{"formula": "Pb6Se5S", "sg": "P-62m", "xc": "PBEsol", "atomic volume [Å^3/atom]": 28}